[RPBE//rev-vdW-DF2] (CH3)3CNH2/Ru(0001) (remark: the same calculation in rev-vdW-DF2 missed its lab check): adsorption energy E_ads (negative = bound) = -0.30 eV, formation energy w.r.t. CH4(g) + NH3(g) + H2(g) = 3.02 eV
[RPA@PBEsol//r2SCAN+rVV10] HfCl4 adsorbed on a β-Si3N4(0001) surface terminated with 6.0 OH nm⁻² and 6.0 NH nm⁻², 0.67 intact molecules per nm² (remark: not checked against measurements; the surface is metastable, as it has a lower form; a bond of the surface opens): adsorption energy (negative if bound) = -1.27 eV